Within r2SCAN+U, BeIn2O4 (Pnma) (no spin) is found to have a density of 6.33 g/cm³.
Within r2SCAN+U+rVV10, PbMnZrO5 (P3m1) is found to have a density of 7.56 g/cm³, an energy above competing phases of 97 meV/atom and a states at Fermi level of 0.03 per eV per atom.